Simulation summary

freestanding ZrO2 membrane with (100) faces and 6 cation layers, derived from the tetragonal P42/nmc polymorph, pristine surface, indexed using lattice parameters 3.6, 3.6 and 5.2 Å / r²SCAN+rVV10 (remark: not checked against measurements; the film left that phase as it relaxed, and what it became depends on the search) / average bond length in cation layer 1 from the surface (averaged over both surfaces) 2.114 Å / average bond length in cation layer 2 from the surface (averaged over both surfaces) 2.140 Å / average bond length in cation layer 3 from the surface (averaged over both surfaces) 2.126 Å
a free-standing (111) film of 5 cation layers cut from monoclinic (P21/c) HfO2, with 3 HCl taken up on each face per 49 Å² cell / r²SCAN+rVV10 (remark: not checked against measurements; sensitive to the arrangement of H) / avg. bond length (cation layer no. 1 from the higher-vacuum-level surface) 2.169 Å / avg. bond length (cation layer no. 2 from the higher-vacuum-level surface) 2.122 Å / avg. bond length (cation layer no. 3 from the higher-vacuum-level surface) 2.124 Å / avg. bond length (cation layer no. 4 from the higher-vacuum-level surface) 2.125 Å / avg. bond length (cation layer no. 5 from the higher-vacuum-level surface) 2.183 Å